Calculated properties

crystal & symmetry & theory & shear modulus [GPa] & Young's modulus [GPa] & Poisson ratio & density [g/cm³] & hydrostatic bulk modulus [GPa] & universal anisotropy index & measured \\
\hline
monoclinic SnSb$_{7}$ & Pm, #6 & r²SCAN+rVV10 & 22.5 & 56.4 & 0.25 & 6.62 & 34.6 & 1.2 & - \\
Tl2Te3 & Cc & r²SCAN+rVV10 & 7.8 & 20.9 & 0.34 & 7.53 & 22.1 & 0.64 & density = 7.988 g/cm³ (monoclinic, X-ray density, X-ray diffraction) \\